Simulation summary

hexagonal sodium lutetium oxide (NaLuO2) (P63/mmc) by r²SCAN => net spin moment 0.00 Bohr magnetons per atom
orthorhombic cesium gadolinium telluride (Cs5GdTe4) (Pmmn) by GGA-PBE => net spin moment 0.70 Bohr magnetons per atom
hexagonal cesium rubidium scandium bromide (CsRbSc2Br6) (P-6m2) by r2SCAN+rVV10 => net spin moment 0.00 Bohr magnetons per atom
orthorhombic TbCuGa intermetallic (Pnma) by GGA-PBE (remark: 4f moments left out) => net spin moment 0.00 Bohr magnetons per atom
rhombohedral platinum boride (Pt3B2) (R-3c) by r²SCAN => net spin moment 0.00 Bohr magnetons per atom
TcMnSn4 (I422) by r²SCAN => net spin moment 0.57 Bohr magnetons per atom
tetragonal lanthanum actinium platinum germanide (LaAcPt2Ge6) (P4mm) by r²SCAN => net spin moment 0.00 Bohr magnetons per atom
MgBeSe2 (Cmmm) by HSE06 => net spin moment 0.00 Bohr magnetons per atom
Th2HfPt3Sn3 (Imm2) by r²SCAN => net spin moment 0.00 Bohr magnetons per atom
monoclinic lithium cobalt tin sulfide (Li2Co2SnS5) (C2) by r²SCAN => net spin moment 0.00 Bohr magnetons per atom
tetragonal beryllium manganese fluoride (BeMnF4) (I41/amd) by r²SCAN => net spin moment 0.00 Bohr magnetons per atom
hexagonal YPt2Al3 intermetallic (P6/mmm) by GGA-PBE => net spin moment 0.00 Bohr magnetons per atom
Mg2FeO4 (C2/c) by r2SCAN+U => net spin moment 0.00 Bohr magnetons per atom
orthorhombic cobalt manganese fluoride (CoMn2F6) (Immm) by r2SCAN+U => net spin moment 0.78 Bohr magnetons per atom
orthorhombic NiFeSiO4 (Imma) by r²SCAN => net spin moment 0.86 Bohr magnetons per atom
monoclinic lanthanum cobalt nickel boride (LaCo3NiB4) (P2) by GGA-PBE => net spin moment 0.00 Bohr magnetons per atom